[PBEsol+SOC] CTeZn3 in Pmmm, at 4 GPa: N(E) within ~0.2 eV of EF = 0.207 states/eV per atom
[DFT (PBEsol)] CNNbTa in P3m1, -0.5% uniaxial strain along [1-100]: N(E) within ~0.2 eV of EF = 0.504 states/eV per atom, average Fermi velocity = 3.751 10⁵ m/s